cyclo[C(C(C)(CH₃))CHCC(CH₂)CHCH]* + O* → cyclo[C(C(C)(CH₃))CCC(CH₂)CHCH]* + OH* on Ru(0001) / rev-vdW-DF2 (remark: the barrier may be too low, as DFT didn't follow the whole path) / C-H distance in the transition state (breaking bond): 2.36 Å / H-O distance in the transition state (forming bond): 0.98 Å / magnitude of the transition state's imaginary frequency (rigid slab): 156 cm-1 / net Bader charge on the adsorbate in the transition state: -1.83 e / zero-point correction to the forward barrier: -0.07 eV